DFT results

- Ga$_{2}$NiSc$_{2}$ (Amm2, No. 38): r2SCAN meta-GGA density 5.61 g/cm^3, decomposition energy ΔE$_{d}$ (compound minus competing phases) 55 meV per atom, cohesive energy per atom 4.31 eV atom⁻¹, N(E$_{F}$) 0.58 per eV per atom
- TaHfBa$_{2}$RbO$_{7}$ (P4/mmm, No. 123): HSE06 hybrid DFT theoretical minimum vertical gap between the valence and conduction bands 2.72 eV